Computed values

PBEsol on HSE06 geometries predicts that Si_Ga–V_Ga in hexagonal GaN (charge +1, spin 3/2, about C1 symmetry, nucleus: Ga with 4 N at 1.92 to 1.98 Å, 5.16 Å from the atom with the most spin) (remark: a state with opposed spins is lower; the ground state is unsure; the isotropic part lacks core polarization) has a ⁶⁹Ga isotropic hyperfine coupling of -31.7 MHz and an anisotropic part (A∥ − a_iso)/2 of the ⁶⁹Ga hyperfine interaction of -0.63 MHz.